Simulation summary

Ca2AgIn in P4/mmm
functional: PBEsol
resistivity times mean free path, ρλ (in the basal plane): 10.95 10⁻¹⁶ Ω m²
resistivity times mean free path, ρλ (along c): 11.96 10⁻¹⁶ Ω m²
Poisson's ratio (Hill average): 0.293
longitudinal speed of sound in a polycrystal: 3.699 km/s
transverse speed of sound in a polycrystal: 2.001 km/s
elastic Debye temperature: 225.0 K